DFT results

formula & case & functional & remark & shortest interfacial N-Mo bond, adsorbate N to substrate Mo [Å] \\
\hline
Sn(NMe2)4 adsorbed on bare Mo(110) & molecular adsorption, coverage 0.89 nm⁻² & vdW-DF2 & at best metastable, as a reacted form is lower in r2SCAN+rVV10 & 2.30 \\